crystal  system  theory  aluminum-27 nuclear quadrupole coupling eQV_zz/h [MHz]  electric field gradient asymmetry parameter  Voronoi atomic spin population ρ [electrons]  site-projected net spin of s character (PAW sphere) [electrons]  spin-up minus spin-down p occupation in the atom's PAW sphere [electrons]  d-orbital spin population in the atom's PAW sphere [electrons]
corundum (Al2O3)  Ca dopant on an Al site paired with a Ga dopant on an Al site, charge 0, spin 1/2, about C1 symmetry, nucleus: Al with 6 O at 1.85 to 1.97 Å, 1.87 Å from the atom with the most spin  hybrid DFT (HSE06)  -1.51  0.88  -0.005  -0.002  -0.003  -0.001
wurtzite AlN  Hf dopant on an Al site paired with a Hf dopant on an Al site, charge +1, spin 1/2, about Cs symmetry, nucleus: Al with 4 N at 1.85 to 1.90 Å, 3.24 Å from the atom with the most spin  hybrid DFT (HSE06)  -3.71  0.31  0.007  0.001  0.002  0.001